According to PBE+D3, Ge2N2O(010) (space group Cmc21, #36) (d_slab = 8.7 Å) (remark: doubtful: it includes the strain energy of another functional's geometry) has a surface energy per unit area of 1.6 J m-2.